DFT results

LiPo₄Te₃ (space group Pbam), wavelength: 633, thickness: 10 by r2SCAN → a* value 0.00, CIELAB b* 1, C* 1, solar-weighted absorptance of a planar surface 6 %, light transmittance τ_v of a layer of thickness 10 nm under daylight illumination 39 %, spectral width of the hyperbolic region 0.00 eV
perovskite NbCaO₃, wavelength: 633, thickness: 10 by r2SCAN → a* value 53, CIELAB b* 27, C* 59, solar-weighted absorptance of a planar surface 48 %, light transmittance τ_v of a layer of thickness 10 nm under daylight illumination 96 %, spectral width of the hyperbolic region 0.00 eV
Zn₄Cu₁₁GeSe₁₆ (space group R3m), wavelength: 555, thickness: 200 by r2SCAN → a* value 23, CIELAB b* -6, C* 24, solar-weighted absorptance of a planar surface 54 %, light transmittance τ_v of a layer of thickness 200 nm under daylight illumination 8 %, spectral width of the hyperbolic region 0.00 eV
Cu₂₁OTe₁₆ (space group Pm), wavelength: 633, thickness: 10 by r2SCAN → a* value 1, CIELAB b* -17, C* 17, solar-weighted absorptance of a planar surface 53 %, light transmittance τ_v of a layer of thickness 10 nm under daylight illumination 66 %, spectral width of the hyperbolic region 0.00 eV
Bi2Hg4TaF12 (space group P1), wavelength: 633, thickness: 10 by r2SCAN+rVV10 → a* value -3, CIELAB b* 13, C* 14, solar-weighted absorptance of a planar surface 56 %, light transmittance τ_v of a layer of thickness 10 nm under daylight illumination 74 %, spectral width of the hyperbolic region 1.94 eV
Zr₂MgN₃ (space group C2/c), wavelength: 555, thickness: 200 by PBEsol → a* value -6, CIELAB b* -20, C* 21, solar-weighted absorptance of a planar surface 52 %, light transmittance τ_v of a layer of thickness 200 nm under daylight illumination 8 %, spectral width of the hyperbolic region 0.26 eV
Hf₃₁C₁₆N₁₆ (space group R3m), wavelength: 633, thickness: 10 by r2SCAN → a* value -2, CIELAB b* -2, C* 3, solar-weighted absorptance of a planar surface 45 %, light transmittance τ_v of a layer of thickness 10 nm under daylight illumination 59 %, spectral width of the hyperbolic region 0.00 eV
Cu₅K₃Se₅ (space group C222₁), wavelength: 633, thickness: 10 by r2SCAN+rVV10 → a* value 17, CIELAB b* -12, C* 21, solar-weighted absorptance of a planar surface 64 %, light transmittance τ_v of a layer of thickness 10 nm under daylight illumination 96 %, spectral width of the hyperbolic region 1.34 eV